WMo3 (Ibam), (100) surface / r²SCAN (remark: perhaps lowered by a distortion) / surface energy γ 2.6 J/m2